DFT results

LuMnNO (P4/mmm) by WC (remark: not the ground state) -> density of states within about 0.2 eV of the Fermi level 0.221 states/eV per atom, mean Fermi velocity 4.806 10⁵ m/s, spin polarisation near the Fermi level -1.71 %, largest spin moment on one atom 4.112 μB
NiPtCo2 (I4/mmm, No. 139), (100) biaxial strain, ε = -1% by LDA (VWN) -> density of states within about 0.2 eV of the Fermi level 1.183 states/eV per atom, mean Fermi velocity 2.903 10⁵ m/s, spin polarisation near the Fermi level -68.05 %, largest spin moment on one atom 1.748 μB
fluorite-type In2Pt, uniaxial strain ∥ [110]: +1.5% by r2SCAN meta-GGA -> density of states within about 0.2 eV of the Fermi level 0.364 states/eV per atom, mean Fermi velocity 11.84 10⁵ m/s, energy relative to the unstrained cell 1.545 meV/atom, uniaxial stress, positive in tension 1.447 GPa
RuTiWV (F-43m, No. 216) by OFR2 -> density of states within about 0.2 eV of the Fermi level 0.576 states/eV per atom, mean Fermi velocity 4.543 10⁵ m/s
MoLi2Br6 (R-3, No. 148) by PBEsol+SOC -> density of states within about 0.2 eV of the Fermi level 0.566 states/eV per atom, largest spin moment on one atom 1.696 μB, largest orbital moment on one atom, in size 0.140 μB
IrGd (P6_3/mmc, No. 194) by HSE06 hybrid DFT -> density of states within about 0.2 eV of the Fermi level 0.335 states/eV per atom, spin polarisation near the Fermi level 29.84 %, largest spin moment on one atom 7.069 μB
Ga2Sr (I4_1/amd, No. 141) by vdW-DF2 -> density of states within about 0.2 eV of the Fermi level 0.654 states/eV per atom
OsOI2 (Immm, No. 71) by HSE12s -> density of states within about 0.2 eV of the Fermi level 0.263 states/eV per atom, mean Fermi velocity 7.433 10⁵ m/s
PdAg5 (Cmmm), +2.4% biaxial strain in the (100) plane, other dimensions held by DFT-LDA -> density of states within about 0.2 eV of the Fermi level 0.282 states/eV per atom
Zr3BC3 (P4/mmm, No. 123) by DFT (PBEsol) -> density of states within about 0.2 eV of the Fermi level 0.234 states/eV per atom, shear modulus (Hill average) 139.3 GPa, Young's modulus (Hill average) 342.7 GPa, elastic constant C11 407.4 GPa, elastic constant C12 143.6 GPa, elastic constant C13 73.92 GPa
PtNiSi (F-43m) by LAK -> density of states within about 0.2 eV of the Fermi level 0.522 states/eV per atom, mean Fermi velocity 5.508 10⁵ m/s
Al3Ru2 (I4/mmm, No. 139) by HSE06 hybrid DFT -> density of states within about 0.2 eV of the Fermi level 0.183 states/eV per atom
Sn2Ni3Cu3 (Fmmm, No. 69), (100) biaxial strain, ε = -1.5% by r2SCAN meta-GGA -> density of states within about 0.2 eV of the Fermi level 0.515 states/eV per atom, energy relative to the unstrained cell 3.348 meV/atom, mean in-plane stress, positive in tension -2.710 GPa
Al7CdCa2 (P4mm, No. 99) by DFT-LDA -> density of states within about 0.2 eV of the Fermi level 0.221 states/eV per atom
Pb2AsI (R3m, No. 160), constrained to the Ca2AsI lattice by r2SCAN meta-GGA -> density of states within about 0.2 eV of the Fermi level 0.034 states/eV per atom
InAu (P6_3/mmc, No. 194) by LDA (VWN) -> density of states within about 0.2 eV of the Fermi level 0.424 states/eV per atom, mean Fermi velocity 9.942 10⁵ m/s